mBEEF gives intermetallic AgLa$_3$Y$_2$ (P4/mmm, #123) an energy of formation of -0.07 eV per atom. GGA-PBEsol predicts that BeSe2 (C2/m) has an energy of formation of -0.23 eV per atom.